Simulation summary

Crystal  Symmetry  Case  Method  Remark  Calculated energy band gap [eV]  experiment
HfIn₂SiO₇  Cm  (010) surface plane, slab thickness = 4.4 Å  HISS  -  4.47  -
Ti3Cu4Ge2  P-62m  -  HSE06  -  0.00  -
RuMoV  P4/nmm  (100) surface plane, slab thickness = 7.5 Å  HSEsol  -  0.00  -
LiNbO3-type magnesium titanate  -  (112̄0) surface plane, slab thickness = 7.6 Å  vdW-DF3-opt1  -  3.14  bulk MgTiO3 (geikielite, R-3): band gap = 3.7 eV
ZnGePAs  Cc  (010) surface plane, slab thickness = 7.8 Å  WC  -  0.62  -
TlU₂Se₆  Immm  -  HISS  -  0.00  -
La3Rh2In3  P-62m  (10-10) surface, 19.8 Å film  vdW-DF-cx  -  0.00  -
Sc6ZnSe5  C2/m  (010) surface, 5.7 Å film  HISS  -  0.00  -
rock-salt SnSe  Fm-3m  (110) surface, 8.4 Å film  HSE03  -  0.95  bulk SnSe (Pnma): band gap = 0.86 eV (300 K, indirect)
Cd₃LaMg₂  Amm2  -  TM  -  0.00  -
LaCaS₂  -  slab model of the (110) surface, ~12 Å thick ({100} of the parent cubic lattice), outermost Ca replaced by Sr  r²SCAN  -  0.00  -
Se₃S  P1  -  HSE03  -  1.66  -
Ba₂Li₄AsP₃  Amm2  -  LDA  doubtful: the gap is so narrow that the bands may be crossed or inverted  0.02  -
Ag2SnS2Se  Cmc21  -  HSE06  -  1.09  -
KZnP  -  (11-20) film, about 8 Å thick  N12-SX  -  2.28  -
Al₂Cu₂PtRu₃  Fmmm  -  PBEsol  -  0.00  -
Pd4P  I41/a  -  HSE06  -  0.00  -
PbAgSm  P6₃mc  (101̄0) surface plane, slab thickness = 8.5 Å  PBEsol  -  0.00  -
Au₃GeSb  P1̄  -  PBEsol+D3(BJ)  -  0.00  -
CoV  -  (110) film, about 10 Å thick, with Fe for the outermost Co  PBEsol  doubtful  0.00  -
Zr4AlAs  P4/mcc  -  HSE06  -  0.00  -
Hg₆Te₅Se  Pm  -  PBEsol  -  0.00  -
Zr3PAs  Cmcm  -  HSE06  -  0.00  -
RuCs₂O₂Cl₄  I4/mmm  (100) surface plane, slab thickness = 10.9 Å  HISS+SOC  -  3.54  -
Ga₄BP₄Sb  -  slab model of the (112̄0) surface, slab thickness of about 8 Å, indexed in the ordered cell, P atoms nearest the surface replaced with N  WC  -  0.49  -
Sc₂CF₂  P3̄m1  nanosheet, 4-layer stack  HSE06+D3  -  1.90  -
Zr₂LaKO₆  C2/m  -  vdW-DF2  -  3.48  -
TiZr₂Si₂  P4/mbm  (100) surface plane, slab thickness = 6.8 Å  PBEsol+DMFT  -  0.00  -
HgCd₂Te₃  Pmn2₁  -  sX-LDA  -  0.63  -
TlLi  Pm3̄m  (110) surface plane, slab thickness = 21.7 Å  HISS  -  0.00  -
SnAg₂RaS₄  I222  (010) surface plane, slab thickness = 14.5 Å  HSE06  -  2.12  -
Mg₂BaSi₂  I4/mmm  (100) surface plane, slab thickness = 11.5 Å  HSE06  -  0.00  -